Simulation summary

Task: estimate the DFT-HSE06 result for P_C in cubic diamond (carbon).
Answer: nearest-neighbor P-C distance (charge state +1) 1.69 angstrom, phosphorus displacement from the lattice site in the +1 charge state 0.00 angstrom, nearest-neighbor P-C distance (charge state 0) 1.69 angstrom and phosphorus displacement from the lattice site in the 0 charge state 0.01 angstrom